DFT results

| Crystal | Space group | System | Theory | avg. NN distance rNN [Å] | Vertical distance between the film's topmost and bottommost nuclei [Å] | Minimum nearest-neighbour distance [Å] |
|---|---|---|---|---|---|---|
| In2AlAsSb2 | I-4m2 | (100) surface, 4.4 Å film | HSE06 hybrid DFT | 2.619 | 3.824 | 2.581 |